Simulation summary

DFT-r2SCAN run on SrGa2O4 (P21/c) finished: elastic modulus c44 = 44.1 GPa, elastic modulus c55 = 34.2 GPa, elastic modulus c66 = 32.3 GPa, elastic modulus c15 = -3.3 GPa, elastic modulus c25 = -4.0 GPa, elastic modulus c35 = -7.0 GPa
DFT-r2SCAN run on ordered Hf2Ge0.5Si0.5 (P4/mcc) finished: elastic modulus c11 = 267 GPa, elastic modulus c12 = 86.0 GPa, elastic modulus c13 = 79.2 GPa, elastic modulus c33 = 277 GPa, elastic modulus c44 = 123 GPa, elastic modulus c66 = 91.7 GPa